GaP with 1.5×10¹³ cm⁻³ Mg at +0.5% strain; effective-mass theory with HSE06 parameters and dopant level, in ionisation statistics; freezeout temperature 52.6 K
+0.6% strained SiC with P doping of 1 × 10¹⁶ cm⁻³; effective-mass theory with HSE06 parameters and dopant level, in ionisation statistics; freezeout temperature 110 K
crystal of GaAs strained to +0.6% and doped with 2.3×10¹³ germanium atoms per cubic centimeter; effective-mass theory with HSE06 parameters and dopant level, in ionisation statistics; freezeout temperature 36.8 K
GaP (dopant: Zn, doping level: 1×10¹⁴/cm³, strain: +0.6%); effective-mass theory with HSE06 parameters and dopant level, in ionisation statistics; freezeout temperature 69.6 K
Si at +0.27% strain with dopant density N_Ga = 5 × 10¹⁶ cm⁻³; effective-mass theory with HSE06 parameters and dopant level, in ionisation statistics; freezeout temperature 149 K
GaAs (dopant: Cd, doping level: 1.3×10¹⁴/cm³, strain: +0.315%); effective-mass theory with HSE06 parameters and dopant level, in ionisation statistics; freezeout temperature 44.4 K
Sb-doped Si with a dopant concentration of 7×10¹⁴/cm³ and −0.025% strain; effective-mass theory with HSE06 parameters and dopant level, in ionisation statistics; freezeout temperature 57.9 K
As-doped Si with a dopant concentration of 5.7×10¹⁴/cm³ and +0.11% strain; effective-mass theory with HSE06 parameters and dopant level, in ionisation statistics; freezeout temperature 58.0 K